First-principles data

| compound | space group | theory | calculated band gap [eV] | experiment |
|---|---|---|---|---|
| KClO₄ | P4₁2₁2 | DD-r2SCANH | 11.0 | KClO4 (Pnma): band gap = 6.0 eV (approximate value) |